First-principles data

According to DFT (r2SCAN), monoclinic Co2PdPtNi5 (Cm) has a DOS near EF (about ±0.4 eV) of 0.970 states/eV per atom, a degree of spin polarisation around EF of -72.60 %, a G_VRH of 88.48 GPa, a Young's modulus (Voigt–Reuss–Hill average) of 233.0 GPa, a largest single-site spin moment (m_max) of 2.109 μ_B and a ΔH_mix relative to Co2Pt2Ni5 (C2/m) and Co2Pd2Ni5 (C2/m) of -2.721 meV per atom.
According to hybrid DFT (HSE06), the (001) surface of Pb3S2Se (Immm) (12.7 Å film) has a surface energy γ of 0.28 J/m2.
At the r2SCAN+rVV10 level, monoclinic Zr5NO2 (C2/c) shows a formation enthalpy of -2.00 eV atom⁻¹.
According to MS0, rhombohedral Ga3B5N7As (R3m) (remark: doubtful: it includes the strain energy of another functional's geometry) has a formation enthalpy of -0.54 eV atom⁻¹.